According to r2SCAN meta-GGA, Au₂Sb (Cmcm, no. 63) (remark: metallic, and in good metals electrons carry most of the heat) has a bulk over shear modulus of 6.28, a longitudinal sound speed of 3.06 km/s, a transverse sound speed of 1.11 km/s, a mean sound speed of 1.26 km/s, a Debye temperature of 136 K and a minimum lattice thermal conductivity of 0.39 W/(m K). At the r2SCAN+rVV10 level, C₇H₄Ag₂O₆S (C2/c, no. 15) shows a nearest neighbours (H–O) of 0.99 Å, a nearest neighbours (H–C) of 1.08 Å, a nearest neighbours (C–O) of 1.25 Å, a nearest neighbours (C–C) of 1.38 Å, a nearest neighbours (O–S) of 1.46 Å and a nearest neighbours (Ag–O) of 2.19 Å. According to r2SCAN meta-GGA, LaCuZnIn (F4̄3m, no. 216) has a states at the Fermi level of 0.37 per eV per atom. At the r2SCAN meta-GGA level, Mo₂CrPd₈ (C2/m, no. 12) shows an elastic constant (C44) of 110 GPa, an elastic constant (C55) of 61.3 GPa, an elastic constant (C66) of 110 GPa, an elastic constant (C15) of -16.0 GPa, an elastic constant (C25) of -2.9 GPa and an elastic constant (C35) of 16.7 GPa. At the r2SCAN meta-GGA level, Rb₂Ti₂O₅ (C2/m, no. 12) shows a mean Bader basin volume (Rb) of 25.4 Å³, a mean Bader basin volume (Ti) of 7.8 Å³ and a mean Bader basin volume (O) of 16.5 Å³. According to r2SCAN+rVV10 shifted to the HSE06 gap, BaZnOTe (P3m1, no. 156) has a refractive index at long wavelengths of 2.38, an electronic permittivity of 5.65, a refractive index at 589 nm of 2.54, a birefringence at long wavelengths of 0.293, a birefringence at 589 nm of 0.400 and a Abbe number of 10. At the HSE06 hybrid DFT level, CaAl12Si4O27 (P-3) shows a calculated band gap of 7.51 eV. According to r2SCAN meta-GGA, ScHf₂Zn₉ (R3̄m, no. 166) has a states at the Fermi level per eV per atom of its element (Sc 3d) of 1.13, a states at the Fermi level per eV per atom of its element (Hf 5d) of 1.31 and a states at the Fermi level per eV per atom of its element (Zn 3d) of 0.014. At the r2SCAN meta-GGA level, CaSc₅Au₆ (Immm, no. 71) shows a formation energy of -0.84 eV per atom. According to r2SCAN meta-GGA, SrMgPd (Pnma, no. 62) has a states at the Fermi level per eV per atom of its element (Sr 4d) of 0.46 and a states at the Fermi level per eV per atom of its element (Pd 4d) of 0.091. According to r2SCAN meta-GGA, ScHfTi₂N₄ (P2/m, no. 10) (remark: metallic, and in good metals electrons carry most of the heat) has an electronic thermal conductivity by Wiedemann Franz at 300 K of 35 W/(m K), a bulk over shear modulus of 1.42, a longitudinal sound speed of 8.30 km/s, a transverse sound speed of 5.00 km/s, a mean sound speed of 5.53 km/s, a Debye temperature of 753 K and a minimum lattice thermal conductivity of 2.1 W/(m K). According to r2SCAN meta-GGA, Li₂RhF₆ (P4₂/mnm, no. 136) has an electron effective mass of 12.00 electron masses.